Calculated properties

When the gas-phase dissociation SeCl(OMe) → Se(OMe) + Cl is calculated with B2GP-PLYP-D3(BJ)//ωB97X-D3(BJ) (remark: not checked against measurements), the ΔE_diss(0 K) is 2.57 eV.

We ran ωB97M-V//ωB97X-D3(BJ) on the gas-phase dissociation SnCl2(NMe2)2 → SnCl2(NMe2) + NMe2 (remark: not checked against measurements) and found that its ΔE_diss(0 K) is 2.14 eV.